Calculated properties

[r2SCAN+SOC] Ti3MoSi4 in No. 36, (010) face, 9.9 Å thick film: work function φ = 4.2 eV
[HISS] InGa2Al2N5 in No. 44: computed max. energy gap near EF = 3.865 eV, computed energy of the lowest unoccupied state relative to the highest occupied state = 3.865 eV
[r2SCAN+D3(BJ)] Hf2ZrS4Se2 in No. 156, neutral Hf interstitial (Hf_i), 36 atoms/cell: computed energy of the lowest unoccupied state relative to the highest occupied state = 0.000 eV
[HISS] Be2Ru in P63/mmc, neutral Be vacancy (site 1 of 2), 36-atom cell: electronic DOS in a window of about ±0.4 eV centered on the Fermi energy = 0.446 states/eV per atom
[DFT-PBEsol] IrRhNi2Al4, (11-20)-oriented film, thickness ≈ 8 Å, indexed as {110} in the underlying cubic cell, Ga substituted for the outermost Al: electronic DOS in a window of about ±0.2 eV centered on the Fermi energy = 0.433 states/eV per atom
[DFT-HSE06] RuCo2Al3 in No. 123, (110) face, 8.2 Å thick film (remark: doubtful: the cells may be in different spin or electronic states, so their differences needn't come from the stated change): work function φ = 4.7 eV
[rVV10] BeHg3S4 in No. 1, Sb atom occupying a Hg lattice site (Sb_Hg) (site 3 of 3), 1 in every 12 substituted (remark: doubtful: it includes the strain energy of another functional's geometry): substitution energy = 0.6 eV
[DFT-r2SCAN] ZnN6 in P1: a = 5.632 Å, unit cell dimension b = 6.168 Å, c lattice constant = 7.183 Å
[DFT-HSE06] Nb2Cr3Si in No. 194, neutral Cr vacancy (V_Cr), 36-atom supercell, referenced to the pure elements (remark: doubtful: it includes the strain energy of another functional's geometry): E_form = 3.0 eV
[DFT (LDA)] K2NaGaI4 in P2/m, neutral Ga-on-I antisite (next to 2 Ga, 3 K and 1 Na), 32-atom cell: total spin moment ms of the cell = 2 Bohr magnetons, highest spin magnetic moment among all atomic sites = 0.876 Bohr magnetons
[DFT-r2SCAN] Cu12InGaSn2 in No. 187: formation enthalpy = 0.0 eV atom⁻¹
[DFT-r2SCAN] Hf2Pt9Sb in P4/mmm, neutral Pt vacancy (site 2 of 4), 24-atom cell: mean outward relaxation of the nearest neighbours around the defect = -0.031 Å, maximum atomic displacement in the host lattice = 0.060 Å
[DFT-r2SCAN] HfNb2P in No. 63, Mo atom occupying a Hf lattice site (Mo_Hf), 1 in every 6 substituted: substitution energy = 1.5 eV
[DFT-HSE06] Sr2Ca2Mg in No. 139, (110) face, 5.9 Å thick film (remark: doubtful: it includes the strain energy of another functional's geometry): surface energy = 0.4 J/m2
[PET-OMat-S (machine-learned potential)] GaAl2As3 in Cmc21, neutral As vacancy (next to 3 Al and 1 Ga), 72-atom cell, from the pure elements: E_form = 3.5 eV
[HISS] YIr4Ga6 in I-42m, (001) surface, 4.6 Å film (remark: doubtful: it includes the strain energy of another functional's geometry): surface energy = 1.9 J/m2
[DFT-r2SCAN] La2Y2O in P4/mmm, neutral Y interstitial, 30-atom cell, from the pure elements: E_form = 3.8 eV
[DFT-HSE06] ScZr3In3 in No. 176: computed VBM–CBM gap = 0.0 eV
[DFT-r2SCAN] Sr2TaNbO6 in No. 123, neutral O vacancy (V_O) (next to 1 Nb and 1 Ta), 30 atoms/cell: electronic DOS in a window of about ±0.4 eV centered on the Fermi energy = 0.247 states/eV per atom
[DFT-HSE06] Y2ScGaN4 in No. 12, neutral Sc antisite on the Ga site (Sc_Ga), 32 atoms/cell: computed max. energy gap near EF = 1.472 eV, computed energy of the lowest unoccupied state relative to the highest occupied state = 1.472 eV
[DFT-HSE06] In2GaAl3P6 in No. 156, Pb atom occupying an In lattice site (Pb_In) (site 1 of 2), 1 in every 6 substituted (remark: doubtful): computed max. energy gap near EF = 0.689 eV, total spin moment ms of the cell = 0.999 Bohr magnetons
[DFT-r2SCAN] Y6Au5Sn in No. 65, (010) face, 7.6 Å thick film: mean nearest-neighbour distance = 3.039 Å, slab thickness between the outermost nuclei = 5.177 Å, shortest interatomic contact = 2.946 Å
[r2SCAN+SOC] LaPdCd in No. 157: electronic DOS in a window of about ±0.4 eV centered on the Fermi energy = 0.682 states/eV per atom
[DFT-HSE06] Rh3CoAl4 in P4/mmm, neutral Rh-on-Al antisite (8-fold site), 32-atom cell: electronic DOS in a window of about ±0.4 eV centered on the Fermi energy = 0.214 states/eV per atom, spin polarization around the Fermi energy = 29.57 %, total spin moment ms of the cell = 5.031 Bohr magnetons, highest spin magnetic moment among all atomic sites = 1.213 Bohr magnetons